{"formula": "MgZrSb", "case": "(100) film, about 11 Å thick (on the ordered crystal's own axes), with Cd for the outermost Mg", "xc": "DFT-HSE06", "electron work function [eV]": 4.1}
{"formula": "Ag2 Pd1 Sn1", "sg": "P-6m2", "xc": "HLE17", "computed VBM–CBM gap [eV]": 0.0}
{"formula": "TaNbC2", "sg": "P-1", "case": "neutral Ta vacancy (site 2 of 2), 32-atom cell", "xc": "TM", "DOS within ~0.4 eV of EF [states/eV per atom]": 0.318}
{"formula": "Bi2 Ge1 La6 Te3", "sg": "C2/m", "case": "neutral germanium antisite on the tellurium site (site 2 of 2), 36-atom cell, from the pure elements", "xc": "DFT-PBEsol", "energy of formation [eV]": 1.6}